r2SCAN ΔSCF on r2SCAN+rVV10 geometries predicts that a surface Zn atom (bonded to 3 O, and to Cl of the adsorbate; 1.1 Å below the adsorbate-free surface's top heavy atom; one of 3 alike) beside reacted SiMe3Cl (split into C3H9FSi (with F from the slab, with no bond to the surface) and Cl (on Zn)) on fluorinated wurtzite ZnO(0001), with 5.6 bridging F per nm² (θ = 0.92 nm⁻²) (remark: its lab check passed, but had no case like this; the slab has an unscreened polarization field; other products may be lower) has a ΔBE_final(Zn 2p3/2) vs. substrate peak of 0.34 eV.